* P4mm PbZr0.5Ti0.5O3(001) ferroelectric capacitor with VO2-terminated SrVO3(001) top and bottom electrodes in short circuit, 17 cation planes thick, ending in PbO, ordered alloy, cubic perovskite SrVO3 strained to fit the film, abrupt single-domain model: r²SCAN+rVV10 (remark: not checked against measurements; sensitive to spin; a band edge is near the Fermi level in r2SCAN+rVV10, so carriers may spill into the film) normal component of the electric field within the film (negative if directed against the polarisation) -3.7 MV/cm
* a shorted capacitor of polar (Pca21) Hf0.5Zr0.5O2 (001) between W(110) electrodes, 8 cation planes thick, ordered alloy, bcc W strained to fit the film, abrupt single-domain model, polarization counted from cubic fluorite, with 1 O removed for each outermost cation at its top interface, polarized toward the top interface: r²SCAN+rVV10 (remark: not checked against measurements) normal component of the electric field within the film (negative if directed against the polarisation) -5.1 MV/cm
* shorted metal-ferroelectric-metal structure of Pca2_1 Hf0.5Zr0.5O2(001) with Mo(110) as top and bottom electrodes, 8 cation planes thick, ordered alloy, bcc Mo strained to fit the film, abrupt single-domain model, polarization counted from cubic fluorite, with Nb in place of all the outermost cations and 1/2 O added for each outermost cation at its top interface, polarized toward the top interface: TASK on r²SCAN+rVV10 geometries (remark: not checked against measurements) normal component of the electric field within the film (negative if directed against the polarisation) 0.1 MV/cm
* (0001)-oriented wurtzite-type Al0.67Sc0.33N between N-terminated WN(0001) electrodes at zero bias, 8 cation planes thick, ordered alloy with zigzag chains of the rarer cation, NiAs-type WN strained to fit the film, abrupt single-domain model: self-consistent HSE06 on r²SCAN+rVV10 geometries (remark: not checked against measurements; an electrode reconstructed; a band edge is near the Fermi level in r2SCAN+rVV10, so carriers may spill into the film; a hybrid is unreliable in the metal) normal component of the electric field within the film (negative if directed against the polarisation) 1.8 MV/cm